According to rev-vdW-DF2, CH₃CH(CH₃)OH(ads) → CH₃CH(CH₂)OH(ads) + H(ads) on Ru(0001) with 2.9 nm⁻² of preadsorbed trimethylenemethane (1.02 nm² cell, tmm: trimethylenemethane) has a breaking C-H bond distance at the TS of 1.51 Å, a ν‡ (magnitude of the imaginary frequency, fixed slab) of 942 cm-1, a net QTAIM charge on the adsorbate in the transition state of -0.16 e and a ZPE difference between transition state and initial state of -0.14 eV.
At the rev-vdW-DF2 level, the reaction Ir(MeCp)(cod)* → Ir(cyclo[CCH2CH2CHCHCH2CH2CH])(MeCp)* + H* on Ir(211) precovered with 5.5 H per nm² (1.82 nm² cell, cod: 1,5-cyclooctadiene) (remark: the barrier may be far too high, as the path may not begin at the reactant's lowest pose) shows a breaking C-H bond distance at the TS of 1.40 Å, a ν‡ (magnitude of the imaginary frequency, fixed slab) of 737 cm-1, a net QTAIM charge on the adsorbate in the transition state of -0.15 e and a ZPE difference between transition state and initial state of -0.19 eV.
According to rev-vdW-DF2, the NbSi₂(101̄2) surface reaction CH₃* → CH₂* + H* (Si-terminated slab, 11.7 at./nm² of preadsorbed Si) (1.53 nm² cell) (remark: the layer has a lower arrangement that the search missed) has a breaking C-H bond distance at the TS of 1.95 Å, a ν‡ (magnitude of the imaginary frequency, fixed slab) of 736 cm-1, a net QTAIM charge on the adsorbate in the transition state of -1.29 e and a ZPE difference between transition state and initial state of -0.18 eV.
At the rev-vdW-DF2 level, the reaction CH3CH(CH2)CH3* → CH3C(CH2)CH3* + H* on Al-terminated Ni2Al3(10-11) (remark: the barrier may be too low, as DFT didn't follow the whole path) shows a breaking C-H bond distance at the TS of 2.06 Å, a ν‡ (magnitude of the imaginary frequency, fixed slab) of 175 cm-1, a net QTAIM charge on the adsorbate in the transition state of -0.86 e and a ZPE difference between transition state and initial state of -0.14 eV.